When an O vacancy with added F near the interface of amorphous Al2O3 on amorphous InGaZnO4 (5.1 Å into the amorphous Al2O3 from interface 1) is calculated with DFT-HSE06 (remark: one site in one model; not checked against measurements), the F binding energy at fixed charge state q = +1 (free-atom reference, positive = bound) is 7.12 eV.

We ran DFT-r2SCAN on N substituting for O together with added F near the amorphous SiO2/amorphous InGaZnO4 interface (structural model 2) (a-InGaZnO4 side of interface 1, d = 1.5 Å) (remark: one site in one model; includes a wider rearrangement of the stack; not checked against measurements) and found that its F binding energy at fixed charge state q = +2 (free-atom reference, positive = bound) is 4.25 eV, its F binding energy at fixed charge state q = +1 (free-atom reference, positive = bound) is 3.36 eV, its F binding energy at fixed charge state q = 0 (free-atom reference, positive = bound) is 3.72 eV, its E_bind of F (isolated-atom reference, positive = stable against loss of the atom), EF at mid-gap of amorphous InGaZnO4 is 3.66 eV and its binding energy of F relative to a free F atom (positive if bound), Fermi level at the CBM of amorphous InGaZnO4 is 3.72 eV.

We ran DFT-r2SCAN on a silicon dangling bond with three silicon neighbors after fluorine addition, close to the interface of Al2O3 with Si(001) (0.9 Å deep in Si, interface 1, top Al2O3/Si(001) interface) (remark: one site in one model; the site was built around H, so may be tight; a lower structure may be missing; the passivant also bonds to other atoms; not checked against measurements) and found that its F binding energy at fixed charge state q = 0 (free-atom reference, positive = bound) is 5.41 eV, its binding energy relative to an isolated F atom with the Fermi level at the Si valence band maximum (positive = bound) is 5.41 eV, its binding energy relative to an isolated F atom with the Fermi level at Si midgap (positive = bound) is 5.41 eV and its F detachment energy to a free atom (electron chemical potential at the Si conduction band bottom, positive if bound) is 5.03 eV.

We ran DFT-r2SCAN on a C dangling bond with three Si neighbors and an added F atom near the 4H-SiC(11-20)/SiO2 interface (depth 0.9 Å in 4H-SiC, interface 1) (remark: one site in one model; the site was built around H, so may be tight; a lower structure may be missing; not checked against measurements) and found that its F binding energy at fixed charge state q = 0 (free-atom reference, positive = bound) is 3.69 eV, its binding energy with respect to free atomic fluorine (positive when bound) for EF at the valence band edge of 4H-SiC is 3.69 eV, its energy released on binding a free F atom with the Fermi level in the middle of the 4H-SiC band gap is 3.69 eV and its BE w.r.t. free F atom (positive = bound, EF at 4H-SiC CB edge) is 2.58 eV.

When a regular Si-Si bond with added F near the interface of SiO2 on Si(001) (a-SiO2 side of interface 2, d = 0.2 Å) is calculated with DFT-HSE06 (remark: one site in one model; the passivant doesn't stay bonded at the defect; not checked against measurements), the F binding energy at fixed charge state q = 0 (free-atom reference, positive = bound) is 3.28 eV and the F detachment energy to a free atom (electron chemical potential at the Si conduction band bottom, positive if bound) is 3.93 eV.

We ran HISS on a silicon dangling bond backed by one atom each of germanium, oxygen and silicon with added fluorine close to where HfO2/SiO2 meets Si0.5Ge0.5(001) strained to silicon (Si0.5Ge0.5 side, 0.6 Å from interface 1, i.e. the upper (001) face of Si0.5Ge0.5 meeting SiO2) (remark: one site in one model; the site was built around H, so may be tight; a lower structure may be missing; not checked against measurements) and found that its F binding energy at fixed charge state q = 0 (free-atom reference, positive = bound) is 6.11 eV, its binding energy with respect to free atomic fluorine (positive if favorable) for a Fermi level at the Si0.5Ge0.5 valence band edge is 6.06 eV, its F binding energy relative to the gas-phase atom (positive when bound, EF midway between the VBM and CBM of Si0.5Ge0.5) is 6.11 eV and its energy cost of removing the bound F as a free atom with EF at the conduction band edge of Si0.5Ge0.5 is 6.11 eV.

When near-interfacial V_O defect with one F atom added, a-HfO2 on a-InGa3Zn2O8 (a-HfO2 side of interface 2, d = 0.1 Å) is calculated with HISS (remark: one site in one model; the defect moves or rebonds away from this site; a lower structure may be missing; not checked against measurements), the Eb(F) at EF = EV of a-InGa3Zn2O8 (vs. free F atom, Eb > 0 means bound) is 0.98 eV, the E_bind of F (isolated-atom reference, positive = stable against loss of the atom), EF at mid-gap of amorphous InGa3Zn2O8 is 2.88 eV and the binding energy of F relative to a free F atom (positive if bound), Fermi level at the CBM of amorphous InGa3Zn2O8 is 4.79 eV.

We ran DFT-r2SCAN on a C dangling bond with three Si neighbors and an added F atom near the 4H-SiC(0001)/Al2O3 interface (1.0 Å deep in 4H-SiC, interface 2, C-face (000-1) 4H-SiC/Al2O3) (remark: one site in one model; the site was built around H, so may be tight; a lower structure may be missing; the passivant doesn't stay bonded at the defect; the defect moves or rebonds away from this site; not checked against measurements) and found that its F binding energy at fixed charge state q = -1 (free-atom reference, positive = bound) is 4.81 eV.